We ran r2SCAN ΔSCF on r2SCAN+rVV10 geometries on a surface Mg atom (bonded to 5 O, and to Cl of the adsorbate; 0.1 Å above the adsorbate-free surface's top heavy atom; one of 4 alike) beside intact adsorbed TiCl4 on clean (100) surface of MgO (0.71 nm⁻² coverage) (remark: its lab check passed, but had no case like this; its calibration, in a metal, may not carry over; a bond of the surface opens) and found that its magnesium 2p3/2 ionisation energy referred to the adsorbate-free surface's vacuum level after calibration against a single measured line is 54.03 eV.